Simulation summary

compound & space group & case & functional & remark & result \\
\hline
LaZnGa3 & I-4m2 & +5.4% shear strain between [100] and [001] & rSCAN & - & near-Fermi-level density of states (DOS, window half-width ≈ 0.2 eV) 0.227 states/eV per atom \\
CuAuSn & I4/mmm & +1.2% uniaxial strain along [100] & DFT (PBEsol) & - & near-Fermi-level density of states (DOS, window half-width ≈ 0.2 eV) 0.294 states/eV per atom; strain energy 0.668 meV/atom; σ (uniaxial, tension positive) 0.966 GPa \\
CrFe2Ru & I-4m2 & - & BEEF-vdW & doubtful & near-Fermi-level density of states (DOS, window half-width ≈ 0.2 eV) 1.336 states/eV per atom; mean carrier speed at the Fermi energy 3.046 10⁵ m/s; spin polarization near EF 0.93 %; largest local spin magnetic moment μ_spin 1.533 μB \\
LaCuAuSn2 & I-4m2 & on the lattice of LaCuAuGe2 & r2SCAN meta-GGA & - & near-Fermi-level density of states (DOS, window half-width ≈ 0.2 eV) 0.256 states/eV per atom \\
LaZn2GaAl & Imm2 & -0.5% biaxial strain in the (001) plane & AM05 & - & near-Fermi-level density of states (DOS, window half-width ≈ 0.2 eV) 0.284 states/eV per atom \\
Mo3Ru3Ga2 & R3m & - & optB86b-vdW & - & near-Fermi-level density of states (DOS, window half-width ≈ 0.2 eV) 0.498 states/eV per atom \\
VO & P-62m & - & DFT (PBEsol) & - & near-Fermi-level density of states (DOS, window half-width ≈ 0.2 eV) 1.044 states/eV per atom; spin polarization near EF 21.06 %; largest local spin magnetic moment μ_spin 0.690 μB \\
Ni4Ru3Al & Pmmm & +1.5% biaxial strain in the (001) plane & r2SCAN meta-GGA & - & near-Fermi-level density of states (DOS, window half-width ≈ 0.2 eV) 1.163 states/eV per atom; strain energy 4.723 meV/atom; average in-plane stress (σxx + σyy)/2 (tensile > 0) 3.967 GPa \\